Calculated properties

According to hybrid DFT (HSE06), a (010)-oriented AlIn2Sb3 surface (Imm2) (13.5 Å film) has an electron affinity χ of 3.66 eV. At the hybrid DFT (HSE06) level, a (010)-oriented HgCu2GeSSe3 surface (Cm) (8.0 Å film) shows an electron affinity χ of 4.33 eV.